{"formula": "ZrCuSiAs-type LaMnAsO", "sg": "P4/nmm", "xc": "DFT-r2SCAN", "density [g/cm³]": 6.15, "energy above competing phases [meV/atom]": -190, "cohesive energy [eV/atom]": 5.42}
{"formula": "Zr4PSBr4", "sg": "Pm", "xc": "DFT (LDA)", "density [g/cm³]": 5.66, "states at Fermi level [per eV per atom]": 0.27}
{"formula": "ScBrF2", "sg": "P4/mmm", "xc": "DFT-r2SCAN", "density [g/cm³]": 3.16, "energy above competing phases [meV/atom]": 46, "cohesive energy [eV/atom]": 5.23}
{"formula": "BaTb2ZnO5", "sg": "Pnma", "xc": "DFT-r2SCAN", "density [g/cm³]": 7.94, "energy above competing phases [meV/atom]": -18}